Computed values

Ni₂Al₃ (space group P3̄m1), Mg diffusion by exchange with a vacancy, on the Al sublattice, in a pair with one Al vacancy by RPBE on r2SCAN geometries (remark: not checked against measurements; the host rearranges differently round the pair and the lone vacancy; in the lowest pair an atom of Ni has filled the Al vacancy and left its own site empty) => impurity–vacancy binding energy (positive if attractive) 0.25 eV
zirconium disilicide (ZrSi₂) (space group Cmcm), Sc diffusion by exchange with a vacancy, replacing Zr, paired with a vacancy on the Zr sublattice, axis lengths c < a < b by PBEsol on r2SCAN geometries (remark: not checked against measurements) => impurity–vacancy binding energy (positive if attractive) -0.07 eV
titanium monosilicide (TiSi) (space group Pnma), Sc diffusion by exchange with a vacancy, Ti-site substitution plus Ti vacancy, b < c < a cell convention by PBEsol on r2SCAN geometries (remark: not checked against measurements) => impurity–vacancy binding energy (positive if attractive) 0.01 eV
tantalum diboride (TaB₂) (space group P6/mmm), Zn diffusion by exchange with a vacancy, on the Ta sublattice, in a pair with one Ta vacancy by PBEsol on r2SCAN geometries (remark: not checked against measurements) => impurity–vacancy binding energy (positive if attractive) 0.02 eV
zirconium diboride (ZrB₂) (space group P6/mmm), In diffusion by exchange with a vacancy, on the Zr sublattice, in a pair with one Zr vacancy by RPBE on r2SCAN geometries (remark: not checked against measurements; may not be converged with the cell's size) => impurity–vacancy binding energy (positive if attractive) 0.15 eV
TaN (space group P-62m), Fe migration by the vacancy mechanism, on Ta's site, paired with a vacancy of Ta by r2SCAN (remark: not checked against measurements; may not be converged with the cell's size) => impurity–vacancy binding energy (positive if attractive) -0.29 eV
niobium trialuminide (NbAl₃) (space group I4/mmm), Re diffusion by exchange with a vacancy, from substitutional Re on the Al sublattice plus an Al vacancy, the most stable pair having Re on an Nb site by r2SCAN (remark: not checked against measurements; the host rearranges differently round the pair and the lone vacancy) => impurity–vacancy binding energy (positive if attractive) 0.97 eV
OsAl (space group Pm3̄m), Rh diffusion by exchange with a vacancy, on the Os sublattice, in a pair with one Os vacancy by RPBE on r2SCAN geometries (remark: not checked against measurements) => impurity–vacancy binding energy (positive if attractive) 0.12 eV
iridium monosilicide (IrSi) (space group Pnma), vanadium diffusion by exchange with a vacancy, Ir sublattice, paired with V_Ir, lattice parameters b < a < c by PBEsol on r2SCAN geometries (remark: not checked against measurements) => impurity–vacancy binding energy (positive if attractive) 0.15 eV
HfN (space group Fm-3m), Ir migration by the vacancy mechanism, on N's site, paired with a vacancy of N by RPBE on r2SCAN geometries (remark: not checked against measurements) => impurity–vacancy binding energy (positive if attractive) 0.02 eV
Ru₂Al₃ (space group I4/mmm), Pd diffusion by exchange with a vacancy, on the Ru sublattice, in a pair with one Ru vacancy by RPBE on r2SCAN geometries (remark: not checked against measurements) => impurity–vacancy binding energy (positive if attractive) 0.17 eV
molybdenum disilicide (MoSi₂) (space group I4/mmm), Mg diffusion by exchange with a vacancy, on the Si sublattice, in a pair with one Si vacancy by PBEsol on r2SCAN geometries (remark: not checked against measurements; may not be converged with the cell's size) => impurity–vacancy binding energy (positive if attractive) -0.14 eV
niobium disilicide (NbSi₂) (space group P6₂22), Co diffusion by exchange with a vacancy, on the Si sublattice, in a pair with one Si vacancy by optB86b-vdW on r2SCAN geometries (remark: not checked against measurements) => impurity–vacancy binding energy (positive if attractive) 0.22 eV
niobium diboride (NbB₂) (space group P6/mmm), Ga diffusion by exchange with a vacancy, on the Nb sublattice, in a pair with one Nb vacancy by RPBE on r2SCAN geometries (remark: not checked against measurements) => impurity–vacancy binding energy (positive if attractive) 0.32 eV
trinickel silicide (Ni₃Si) (space group Pm3̄m), Zn diffusion by exchange with a vacancy, on the Ni sublattice, in a pair with one Ni vacancy by PBEsol on r2SCAN geometries (remark: not checked against measurements) => impurity–vacancy binding energy (positive if attractive) 0.15 eV
IrAl (space group Pm3̄m), Ti diffusion by exchange with a vacancy, on the Ir sublattice, in a pair with one Ir vacancy by r2SCAN (remark: not checked against measurements; the ideal crystal is unstable in this method) => impurity–vacancy binding energy (positive if attractive) -0.06 eV